DFT results

## GdSc22CrTe12Se24 in Pm, (010) surface
r2SCAN+rVV10 results
specific surface energy: 0.5 J/m2

## BaBeO2 in R-3c, (0001) surface
DFT-r2SCAN results
specific surface energy: 0.7 J/m2

## (010) Na2Mo3Se4 surface in P-1
DFT-r2SCAN results
specific surface energy: 0.4 J/m2

## (10-1) Pt6Al3Ge2Si surface in P21
DFT-r2SCAN results
specific surface energy: 1.6 J/m2

## (001) HfHg surface in P21/m
DFT-r2SCAN results
specific surface energy: 0.4 J/m2

## (13-41) LiAlZr6I12 surface in R-3
r2SCAN+rVV10 results
specific surface energy: 0.3 J/m2

## (111) Zr2N surface in P42/mnm
DFT-r2SCAN results
specific surface energy: 2.0 J/m2

## (111) BaPdGa6 surface in P4/mmm
r2SCAN+rVV10 results
specific surface energy: 1.1 J/m2

## (112) KBiWMoO8 surface in I-4
r2SCAN+rVV10 results
specific surface energy: 0.5 J/m2

## (011) SrLaZnNbO6 surface in P21
DFT-r2SCAN results
specific surface energy: 1.1 J/m2

## (10-1) ZnBe4Se4S surface in P21
r2SCAN+rVV10 results
specific surface energy: 0.6 J/m2

## (100) Ti3NbC3N surface in Pm-3m
DFT-r2SCAN results
specific surface energy: 1.6 J/m2

## Li23N8H in P3m1, (20-21) surface
DFT-r2SCAN results
remark: may be polar
specific surface energy: 0.8 J/m2

## (0001) Bi3Se4 surface in R-3m
r2SCAN+rVV10 results
specific surface energy: 0.2 J/m2

## (11-22) TbNi4B surface in P6/mmm, spin-restricted
DFT-r2SCAN results
specific surface energy: 2.1 J/m2

## (001) Ba15AgW7ReO40 surface in Cm
DFT-r2SCAN results
specific surface energy: 0.5 J/m2

## (01-12) V5Al2C3 surface in R-3m
DFT-r2SCAN results
specific surface energy: 2.2 J/m2

## (101) Bi3B4Br5 surface in P1
r2SCAN+rVV10 results
remark: perhaps lowered by a distortion
specific surface energy: 0.2 J/m2

## Y3Cu2Al9 in Immm, (100) surface
DFT-r2SCAN results
specific surface energy: 1.3 J/m2

## Ti2TaO2N in P-6m2, (10-10) surface
DFT-r2SCAN results
specific surface energy: 1.8 J/m2

## (232) LiZn3InS5 surface in P1
r2SCAN+rVV10 results
specific surface energy: 0.7 J/m2

## (10-12) BaPt surface in P63/mmc
r2SCAN+rVV10 results
specific surface energy: 0.9 J/m2

## (110) magnesium tantalate surface in P42/mnm
DFT-r2SCAN results
specific surface energy: 1.1 J/m2

## (10-10) Sr2CoTaO6 surface in P63/mmc, spin-restricted
DFT-r2SCAN results
remark: may be polar
specific surface energy: 1.9 J/m2